transition-state theory on r2SCAN on r2SCAN+rVV10 geometries gives one HF molecule in low-k organosilicate glass (SiCOH) with a 1:3 CH3:Si ratio (Si30C10O55H30 supercell) (remark: not checked against measurements; the glass is a bond-switching model; uncertain by an order of magnitude or more; a real film may be far more permeable; in some cells a lower path may be missing, or the gas only turns or shifts at the saddle) a common logarithm of the infinite-dilution permeability in mol m⁻¹ s⁻¹ Pa⁻¹ at T = 200 °C (median of 5 supercells) of -13.0 and a common logarithm of the infinite-dilution permeability in mol m⁻¹ s⁻¹ Pa⁻¹ at T = 400 °C (median of 5 supercells) of -13.2.
LAK on r2SCAN geometries predicts that an O atom (bonded to 1 In and 3 Zn; 2.74 Å from the defect) at interstitial H (charge +1; as a hydroxyl; nearest metals Zn at 2.5 Å, Zn at 2.6 Å, Zn at 2.6 Å, Zn at 2.9 Å and Zn at 3.0 Å) in non-crystalline In–Ga–Zn oxide with [In]:[Ga]:[Zn] = 1:1:2 (remark: such values missed their lab check; a learned potential made the glass; includes a lasting rearrangement of the glass) has a ¹⁷O quadrupole coupling C_Q (eQV_zz/h) of 1.74 MHz.
r2SCAN meta-GGA predicts that Zn-site-doped ZnO (P63mc, [Sn]/([Sn]+[Zn]) = 6.25%, N_Sn = 2.6×10²¹ cm⁻³) (periodic dopants in charge state q = 0, undoped lattice parameters from r2SCAN, w/o SOC) (remark: not checked against measurements; the conduction band edge is ill-defined) has a doping-induced energy shift of the bottom level of the split CB edge manifold of -0.891 eV, a spectral weight of the lowest sublevel of the split CBM of 66 %, an energy shift on doping of the second-lowest component of the split conduction band minimum of 1.371 eV and a spectral weight of the first excited sublevel of the split conduction band minimum (CBM) of 27 %.
r2SCAN meta-GGA predicts that the (21-34) twin boundary in hcp Re (remark: not checked against measurements) has an ideal work of separation referenced to relaxed pristine surfaces of 5.85 J m-2 and a bulk work of separation W_sep for the same planes as the GB of 7.47 J m-2.
ωB97M-V//PBE0-D3(BJ) predicts that the gas-phase reaction SnH3(nPr) → SnH4 + propene (remark: not checked against measurements) has a reaction enthalpy change, ΔH_rxn (298 K) of 92.6 kJ/mol, a ΔG_r at 298 K and 1 bar of 51 kJ/mol, a ΔG_r at 500 K and 1 bar of 22 kJ/mol and a ΔG_r at 700 K and 1 bar of -7 kJ/mol.
rev-vdW-DF2 predicts that the reaction Ru(CH2CHCHCH2)(PhEt)* + O* → Ru(cyclo[C(CHCH3)CHCHCHCHCH])(CH2CHCHCH2)* + OH* on Ru(10-11) (PhEt: ethylbenzene) (remark: this method puts whole depositions too far uphill; a bond is so stretched that an adsorbate may be little more than its pieces) has an energy of reaction with all species adsorbed separately of -0.02 eV.
ωB97M-V//ωB97X-D3(BJ) gives the gas-phase ion-pair formation e⁻ + C6H5Cl → C6H4Cl⁺ (SMILES Clc1[c]cccc1) + H⁻ + e⁻ (parent molecule: chlorobenzene) (remark: not checked against measurements) a thermochemical reaction threshold ΔE(0 K) of 12.68 eV.
PBEsol on HSE06 geometries predicts that a Mn atom occupying a Zn lattice site (Mn_Zn) in ZnO (zinc oxide) (charge +1, spin 2, about Cs symmetry, nucleus: Zn with 4 O at 1.96 to 2.02 Å, 3.27 Å from the atom with the most spin, mean of 2 alike) has a ⁶⁷Zn electric quadrupole coupling e²qQ/h of 7.97 MHz and a N↑ − N↓ in the atom's Voronoi cell of 0.005 electrons.
r2SCAN+rVV10//rev-vdW-DF2 gives TiH(NH) on N/Ti-terminated TiN(100) (remark: the same calculation in rev-vdW-DF2 missed its lab check) a formation energy relative to Ti(s), NH3(g) and H2(g) of -0.42 eV.
ωB97M-V without VV10//ωB97X-D3(BJ) predicts that gaseous GaMe2(NHtBu) (name: (tert-butylamido)dimethylgallium) has a molecular dipole moment of 0.25 D.
r2SCAN meta-GGA gives vacancy-mediated migration of Zn in RuAl (ruthenium aluminide) (Pm-3m) (on the Ru sublattice, in a pair with one Ru vacancy) a Bader charge of Zn in the lowest-energy configuration of -0.39 e, a magnetic moment of Zn in the lowest-energy state of 0.0 μB, a defect-induced volume change upon relaxation, lowest-energy state of 0.6 Å3, a closest Zn-Al contact in the lowest-energy structure of 2.66 Å and a closest Zn-Ru contact in the lowest-energy structure of 2.84 Å.
r2SCAN+rVV10 gives the band of the As-S stretch of S bonded to As and two Ga (mixed with the symmetric Ga-S stretch of S bonded to As and two Ga; one mode per cell) on GaAs(100)-(2×2), ending in As-S pairs (simulation cell of 1.3 nm²) an average length of the stretching bonds of 2.358 Å, a longitudinal Cartesian force constant between the bonded atoms of 5.8 eV/Å² and a fraction of the band's vibrational character from the assigned motion of 59 %.